[RPBE//rev-vdW-DF2] the reaction CH3C(C)C(C)CH2* → CH2C(C)C(C)CH2* + H* on Ru(0001) (remark: not checked against measurements): ΔE_r (each adsorbed species calculated separately) = 0.23 eV